DFT results

V4 W5 (#12)
functional: PET-OMat-S (machine-learned potential)
lowest zone-center optical phonon frequency (negative if imaginary): 108.7 1/cm

Bi2 Cu2 In3 (#12)
functional: PBEsol
remark: without LO-TO splitting
highest optical phonon frequency at Γ: 160 1/cm